Computed values

We ran DFT-r2SCAN on Pt2Ge on O-terminated diamond(001) and found that its interfacial energy γ is -0.55 J m-2.
When the Nb$_3$Au/SiGe(100) interface is calculated with DFT-r2SCAN, the interfacial energy γ is 0.50 J m-2.